{"compound": "orthorhombic Co3Ge2Pd2Si3", "space_group": "Cmmm", "method": "PBEsol", "calculated bandgap energy [eV]": 0.0}
{"compound": "tetragonal MoNTi", "space_group": "I-4m2", "system": "biaxially strained by +1.6% in the (001) plane, cell otherwise fixed", "method": "PBE", "electronic DOS in a window of about ±0.2 eV centered on the Fermi energy [states/eV per atom]": 0.641, "E_strained − E_unstrained [meV/atom]": 10.57, "mean in-plane stress σ_∥ (positive = tensile) [GPa]": 8.476}
{"compound": "orthorhombic Mg3Se2SnTe2", "space_group": "Pmmm", "method": "PBE", "mean atomic volume [Å³ per atom]": 26}
{"compound": "hexagonal Al3C4Zr2", "space_group": "P6_3/mmc", "method": "PBE", "ΔE_f [eV/atom]": -0.5}
{"compound": "Ag2CO3", "space_group": "P21/m", "system": "-2.4% uniaxial strain along [010], other dimensions held", "method": "WC", "remark": "doubtful", "hole effective mass m_h* harmonically averaged over directions [m_0]": 1.162}
{"compound": "hexagonal CoGe2Mn2Ni", "space_group": "P-6m2", "system": "-1% isotropic strain within the (0001) plane", "method": "PET-OMat-S (machine-learned potential)", "E_strained − E_unstrained [meV/atom]": 2.794, "mean in-plane stress σ_∥ (positive = tensile) [GPa]": -3.669}
{"compound": "body-centered cubic Ru", "method": "AM05", "calculated bandgap energy [eV]": 0.0, "expt.": "Ru (hexagonal, P63/mmc): band gap 0 eV (a metal, no gap)"}
{"compound": "TbMo2CrFe9", "space_group": "Imm2", "method": "PBE", "ΔE_f [eV/atom]": 0.0}
{"compound": "MnSnSe3", "space_group": "R3", "system": "spins ferromagnetic", "method": "r2SCAN", "electronic DOS in a window of about ±0.2 eV centered on the Fermi energy [states/eV per atom]": 0.424, "spin polarisation of the electronic states near the Fermi level [%]": 38.67, "maximum local spin moment [Bohr magnetons]": 4.247}
{"compound": "TaNbCN", "space_group": "R3m", "system": "+1% biaxial strain in the (0001) plane", "method": "MACE-MPA-0 (machine-learned potential)", "mean atomic volume [Å³ per atom]": 11}
{"compound": "Ag2MnSiO4", "space_group": "P-3m1", "method": "PBE+D3(BJ)", "cell length a [Å]": 2.763, "unit cell dimension c [Å]": 15.50, "density [g/cm^3]": 5.878, "mean NN distance [Å]": 2.049, "distance from silicon to the closest atom in its first coordination shell [Å]": 1.828, "maximum distance from Si to its first-shell neighbors [Å]": 1.828}
{"compound": "tetragonal Al2LaO6Y", "space_group": "I-42m", "system": "uniaxial strain ε = +0.8% along [100]", "method": "PBEsol", "unit cell dimension c [Å]": 7.527, "density [g/cm^3]": 5.978, "mean NN distance [Å]": 1.994, "distance from yttrium to the closest atom in its first coordination shell [Å]": 2.329, "maximum distance from Y to its first-shell neighbors [Å]": 2.652, "mean lateral strain ε_lat [%]": -0.175}
{"compound": "monoclinic B8CrMn", "space_group": "P2/m", "method": "LAK", "net spin moment [μB/atom]": 0.1}
{"compound": "trigonal Cd2P2Sr", "space_group": "P-3m1", "method": "PBE", "mean atomic volume [Å³ per atom]": 24}
{"compound": "tetragonal Ge3MnNi4", "space_group": "I4/mmm", "system": "fixed Ni4MnCu3 cell", "method": "PBE", "mean NN distance [Å]": 2.519, "⟨d_NN⟩ (Ge site, 12-fold coordination) [Å]": 2.533}
{"compound": "hexagonal Ge3HfSrZn6", "space_group": "P-6", "method": "PET-OMat-S (machine-learned potential)", "mean atomic volume [Å³ per atom]": 18}
{"compound": "LiCuB2C2", "space_group": "P-3m1", "method": "PBEsol", "mean atomic volume [Å³ per atom]": 8}
{"compound": "Sn3Si5", "space_group": "C2/c", "method": "LDA", "mean atomic volume [Å³ per atom]": 24}
{"compound": "ScSbSe2Te", "space_group": "R3m", "method": "r2SCAN+rVV10", "hole effective mass m_h* harmonically averaged over directions [m_0]": 0.295}
{"compound": "rhombohedral AlGa2GdO6", "space_group": "R3", "method": "r2SCAN+D3(BJ)", "net spin moment [μB/atom]": 0.7}
{"compound": "monoclinic AgCuInSn", "space_group": "Pm", "system": "at 6 gigapascals", "method": "PBEsol", "cell length a [Å]": 5.368, "unit-cell parameter b [Å]": 4.173, "unit cell dimension c [Å]": 6.512, "density [g/cm^3]": 9.222, "mean NN distance [Å]": 2.668, "distance from silver to the closest atom in its first coordination shell [Å]": 2.649}
{"compound": "NaBa3N", "space_group": "P63/mmc", "system": "-1% biaxial strain in the (10-10) plane", "method": "LDA", "mean atomic volume [Å³ per atom]": 37}
{"compound": "tetragonal InN2Sc", "space_group": "P4/mmm", "method": "LDA", "remark": "doubtful", "conduction-band effective mass [m_0]": 0.23}
{"compound": "orthorhombic GeSiTaTi", "space_group": "Pmmm", "method": "PET-OMAD-S (machine-learned potential)", "mean atomic volume [Å³ per atom]": 15}